Calculated properties

Al6 Ga4 In1 N12 Sc1 (P1)
functional: DFT (PBEsol)
remark: doubtful: it relaxed to a cell whose proportions differ from the given one's by over 8%
calculated energy gap: 2.7 eV

Hf1 S8 Sn2 Zr1 (Pm)
functional: PET-OMat-S+D3(BJ) (machine-learned potential)
heat of formation: -1.1 eV/atom

Bi1 K1 Rb2 (F-43m)
functional: DFT (LDA)
heat of formation: -0.4 eV/atom

Sn1 Ta1 Te4 (P2/m), nanosheet, 2-layer
functional: vdW-DF-cx
electron work function: 5.1 eV

Nb1 S2 Se2 W1 (P3m1)
functional: optB88-vdW
density of states N(E) averaged over approximately E_F ± 0.4 eV: 0.391 states/eV per atom

Cu4 Ni1, (001)-oriented film, slab thickness ca. 11 Å, Miller indices {311} in the underlying cubic lattice, Fe substitution at the outermost Cu positions
functional: DFT (PBEsol)
density of states N(E) averaged over approximately E_F ± 0.2 eV: 0.743 states/eV per atom
spin polarization near the Fermi level: -50.10 %
largest atomic spin magnetic moment: 2.896 μ_B

Ga1 In3 Se2 Te2 (P3m1), Si incorporated on the In sublattice (next to 1 Ga and 3 Te), x_Si = 8.33%
functional: PBE+D3(BJ)
lattice parameter along the a axis: 4.092 angstrom
lattice parameter c: 16.90 angstrom
average nearest-neighbor distance at the 4-coordinate dopant site: 2.571 angstrom
change in average atomic volume: -1.095 %

zirconium(IV) sulfide (P21/c)
functional: MACE-MPA-0 (machine-learned potential)
volume: 20 A^3/atom

Cd1 O6 Sn2 Zn1 (R3), Ga incorporated on the Sn sublattice (site 2 of 2), 1 out of 8
functional: DFT (PBEsol)
lattice parameter along the a axis: 5.382 angstrom
lattice parameter c: 14.32 angstrom
average nearest-neighbor distance at the 6-coordinate dopant site: 2.031 angstrom
change in average atomic volume: -1.484 %

A15 Nb3Ga, neutral Nb monovacancy, 32-atom supercell
functional: DFT (r2SCAN)
density of states N(E) averaged over approximately E_F ± 0.4 eV: 1.047 states/eV per atom

Suzuki phase Na6MnCl8
functional: hybrid DFT (HSE06)
calculated energy gap: 5.2 eV

Pd1 Pt1 Se2 Te2 (P3m1), neutral Se monovacancy (next to 3 Pt), 24-atom supercell
functional: DFT (PBEsol)
density of states N(E) averaged over approximately E_F ± 0.4 eV: 0.412 states/eV per atom

hcp Mn (P63/mmc), (0001) surface, 12.0 Å film
functional: DFT (PBE)
remark: doubtful
average distance from each atom to its closest neighbor: 2.377 angstrom
film thickness t from the outermost nuclear positions: 9.873 angstrom
min. internuclear distance: 2.360 angstrom

Si3H (P-3m1), sheet, 1 layer
functional: DFT (LDA)
calculated minimum direct band gap: 1.380 eV

Ge1 Mg1 Mn1, (001)-oriented film, around 13 angstroms thick, outermost magnesium swapped out for gallium
functional: DFT (PBEsol)
magnetization M: 0.7 μ_B/atom

C3 Pb3 Si2, As incorporated on the Pb sublattice (next to 1 C) in a sheet, x_As = 8.33%
functional: DFT (PBEsol)
remark: doubtful
electron work function: 3.9 eV

GeSi3 (Cm), Sb substituting for Si (site 6 of 9), 1 in 18
functional: DFT (PBEsol)
lattice parameter along the a axis: 20.27 angstrom
unit cell dimension b: 3.909 angstrom
lattice parameter c: 6.770 angstrom
average nearest-neighbor distance at the 4-coordinate dopant site: 2.581 angstrom
change in average atomic volume: 2.039 %

ordered Ga0.75Al0.25N (Pm)
functional: DFT (PBEsol)
volume: 11 A^3/atom

alpha-hafnium, neutral B interstitial defect, 36-atom supercell, referenced to the pure elements
functional: DFT (PBE)
defect formation energy: -0.6 eV

ordered Hf0.5Ti0.5N (P4/nmm), (1 0 0) face, 9.4-Å-thick slab
functional: DFT (PBE)
density of states N(E) averaged over approximately E_F ± 0.2 eV: 0.369 states/eV per atom

Hf1 S5 Se1 Sn2, nanosheet
functional: DFT (PBEsol)
remark: doubtful
E_vac − E_VBM: 6.3 eV

C3 Ge2 Si4 Sn1 (P3m1), neutral Ge antisite on the C site (site 2 of 3), 30-atom supercell, referenced to the pure elements
functional: DFT (PBEsol)
defect formation energy: -0.4 eV

Ag2 Cs1 K1 O2 (Immm)
functional: MACE-MPA-0 (machine-learned potential)
G_H: 9.44 GPa
E_VRH: 25.05 GPa
highest zone-center phonon frequency of the computed cell: 474.9 cm-1
mixing enthalpy with respect to I4/mmm CsAgO and I4/mmm KAgO: 16.72 meV/atom

epsilon-indium monoselenide, neutral In monovacancy (site 1 of 2), in the selenium-rich limit, using a cell of 32 atoms
functional: PBE+D3(BJ)
defect formation energy: 1.5 eV